Ce₆Ru₂Hg (#12) was studied in r²SCAN, where its plasma frequency equals 1.30 eV, its rms Fermi velocity equals 1.03 ×10⁵ m/s, its resistivity times mean free path equals 33.6 ×10⁻¹⁶ Ω m², its lowest plasma frequency equals 1.24 eV, its highest plasma frequency equals 1.37 eV and its resistivity times mean free path along best axis equals 29.6 ×10⁻¹⁶ Ω m².

Mg₁₄NiBi (#187) was studied in r²SCAN, where its bulk modulus equals 44 GPa.

Y₂NiRhAl (#44) was studied in r²SCAN, where its bulk modulus equals 104 GPa.

C₈H₂₂I₆N₂Sn₂ (#15) was studied in r2SCAN+rVV10, where its electrons per atom (filled shells, Sn 5p) equals 1.6, its band centre from the valence band top (filled shells, Sn 5p) equals -2.64 eV, its electrons per atom (filled shells, C 2p) equals 3.0, its band centre from the valence band top (filled shells, C 2p) equals -5.08 eV, its electrons per atom (filled shells, I 5p) equals 5.4 and its band centre from the valence band top (filled shells, I 5p) equals -1.67 eV.

Ba₈AuAs₅ (#82) was studied in r2SCAN+rVV10, where its magnetic moment equals 0.00 μB/atom.

NiTa₂Te₂O₁₀ (#2) was studied in r2SCAN+U shifted to the HSE06 gap, where its onset of direct absorption at 1 per μm equals 4.70 eV, its theoretical onset above band gap equals 0.31 eV, its onset of direct absorption at 10 per μm equals 4.85 eV, its direct absorption at 589 nm equals 0.00 per μm and its efficiency of an ideal solar cell 0.5 μm thick by direct absorption equals 0.0 %.

La₉Ru₄In₅ (#139) was studied in r²SCAN, where its mean Bader charge (La) equals 1.10 e, its mean Bader charge (Ru) equals -1.36 e and its mean Bader charge (In) equals -0.89 e.

SrNiPdGa₅ (#44) was studied in r²SCAN, where its volume equals 18.0 Å³/atom.

Within r²SCAN, Fe₃Ta₂S₈ (#55) is found to have a magnetic moment of 0.46 μB/atom.

Ba2RhPd (P21/m) was studied in r²SCAN, where its resistivity times mean free path along worst axis equals 60.7 ×10⁻¹⁶ Ω m².

Within r²SCAN, Zr₃RhSe (#63) is found to have a colour CIELAB (L*) of 76, a colour CIELAB (a*) of 0.00, a colour CIELAB (b*) of 7 and a colour CIELAB (C*) of 7.

Zr₄TiAl₃ (#51) was studied in r²SCAN, where its mean Bader basin volume (Zr) equals 18.8 Å³, its mean Bader basin volume (Ti) equals 15.8 Å³ and its mean Bader basin volume (Al) equals 22.1 Å³.

K₅FeO₄ (#61) was studied in r2SCAN+U, where its volume equals 19.1 Å³/atom.

Within r2SCAN+rVV10, Cs₄ZrO₄ (#14) is found to have an electron mass (along b) of 0.45 m_e, an electron mass (at 3° from [101]) of 0.48 m_e and an electron mass (at 3° from [10−1]) of 0.56 m_e.

TaAu4 (I4/mmm) was studied in r²SCAN, where its colour CIELAB (L*) equals 81, its colour CIELAB (a*) equals 3, its colour CIELAB (b*) equals 17 and its colour CIELAB (C*) equals 18.

Within r²SCAN, HoWB₄ (#55) (remark: 4f levels left out) is found to have a gap slope with pressure of -6.1 meV/GPa, a theoretical gap slope with log volume of 1.42 eV, a theoretical least direct gap slope with log volume of 0.70 eV and a hydrostatic bulk modulus of 233 GPa.

Within r2SCAN+SOC, SrMnGe₂S₆ (#15) is found to have a magnetic anisotropy constant of 0.0071 MJ/m³ and a magnetic anisotropy energy of 0.011 meV per magnetic atom.

MoRu₃ (#44) was studied in r²SCAN, where its bulk modulus equals 319 GPa.

ThIr3B2 (P6/mmm) was studied in r²SCAN, where its electrons per atom (filled shells, B 2p) equals 2.5 and its band centre from the Fermi level (filled shells, B 2p) equals -4.88 eV.

Cs2LuP2S7 (C2) was studied in r2SCAN+rVV10, where its formation energy equals -1.22 eV/atom.

MgMnRu₄Ga₂ (#123) was studied in r²SCAN, where its nearest neighbours (Mn–Ru) equals 2.57 Å, its nearest neighbours (Ru–Ga) equals 2.57 Å and its nearest neighbours (Mg–Ru) equals 2.64 Å.

FeCoNiPt (Pmmm) was studied in r²SCAN, where its states at the Fermi level per eV per atom of its element (Fe 3d) equals 0.31, its states at the Fermi level per eV per atom of its element (Co 3d) equals 0.67, its states at the Fermi level per eV per atom of its element (Ni 3d) equals 0.38 and its states at the Fermi level per eV per atom of its element (Pt 5d) equals 0.19.

Within r²SCAN, Mg₄TaRh₅ (#123) is found to have a states at the Fermi level of 0.38 per eV per atom.

Within r²SCAN, Ca₂ScPd₂ (#127) is found to have a bulk modulus of 62 GPa.

Within r2SCAN+rVV10, CsLiCeSe₃ (#11) is found to have a nearest neighbours (Li–Se) of 2.54 Å, a nearest neighbours (Ce–Se) of 2.76 Å and a nearest neighbours (Cs–Se) of 3.66 Å.

Ca₂Au₄In₃ (#64) was studied in r²SCAN, where its unscreened plasma energy of free electrons equals 4.59 eV, its least unscreened plasma energy over polarisations equals 4.27 eV, its lowest plasmon equals 10.92 eV, its plasmonic quality −ε1/ε2 at 633 nm equals 1.2, its sunlight absorbed by an opaque piece equals 25 % and its daylight through a 10 nm film equals 30 %.

Sc₃As₂P (#164) was studied in r²SCAN, where its states at the Fermi level per eV per atom of its element (Sc 3d) equals 0.13, its states at the Fermi level per eV per atom of its element (As 4s) equals 0.00, its states at the Fermi level per eV per atom of its element (As 4p) equals 0.085 and its states at the Fermi level per eV per atom of its element (P 3p) equals 0.065.

Within r²SCAN, EuMnOSe (#36) is found to have a quadrupole coupling size (Mn) of 65.5 MHz, a highest NQR line (Mn) of 19.3 MHz, a field gradient Vzz (O) of 2.96 ×10²¹ V/m², a field gradient's asymmetry (O) of 0.47, a quadrupole coupling size (O) of 1.83 MHz and a highest NQR line (O) of 0.528 MHz.

Within r2SCAN+rVV10, NiB₁₂H₁₂ (#15) is found to have an other spins edge below the valence band top of 0.26 eV and an other spins edge above the conduction band bottom of 3.70 eV.

Within r2SCAN+U, Cs₂SrPu₂O₇ (#39) is found to have an electrons per atom (filled shells, O 2p) of 4.8 and a band centre from the valence band top (filled shells, O 2p) of -2.23 eV.

Within r2SCAN+rVV10, K4Er3TmTe8 (R-3m) is found to have an electron mass (in the ab plane) of 0.41 m_e and an electron mass (along c) of 0.75 m_e.

CrF₃ (#227) was studied in r2SCAN+U, where its energy above hull equals 19 meV/atom and its density equals 2.75 g/cm³. As measured, CrF3 (rhombohedral, R-3c) has a density of 3.8 g/cm³.